Calculated properties

- ThOSe (P4/nmm), Se on O's site, in the growth that favours it most: r2SCAN with HSE06 band edges formation energy with Fermi level in mid gap 2.61 eV
- monoclinic ordered CuAlTe1.5S0.5 (#5), interstitial hydrogen, in the growth limit that most favours this defect: r2SCAN+rVV10 with HSE06 band edges formation energy with Fermi level in mid gap 1.27 eV
- trigonal InGeS3 (#162), vacancy on the sulfur sublattice, in the growth limit that most favours this defect: r2SCAN+rVV10 with HSE06 band edges formation energy with Fermi level in mid gap 1.00 eV
- Mg2HgSe3 (Cc), interstitial Mg, in the growth that favours it most: r2SCAN+rVV10 with HSE06 band edges (remark: further charges may be stable) formation energy with Fermi level in mid gap 1.09 eV
- tetragonal BaMo4O8(PO4)2 (#121), vacancy on the oxygen sublattice, 8i site, fractional coordinates 0.13, 0.13, 0.59, growth regime where this defect forms most readily: r2SCAN with HSE06 band edges formation energy with Fermi level in mid gap 2.29 eV
- tetragonal MgBeSi2P4 (#82), aluminum on the beryllium site, in the growth limit that most favours this defect: r2SCAN with HSE06 band edges formation energy with Fermi level in mid gap -0.42 eV
- cubic FeSe2 (#205), vacancy on the iron sublattice, in the growth limit that most favours this defect: r2SCAN with HSE06 band edges (remark: further charges may be stable) formation energy with Fermi level in mid gap -0.28 eV
- alpha-SrCN2, silicon on the nitrogen site, Wyckoff position 4c at (0.42, 0.25, 0.32), growth conditions giving the defect its lowest formation energy: r2SCAN with HSE06 band edges (remark: further charges may be stable) formation energy with Fermi level in mid gap 4.33 eV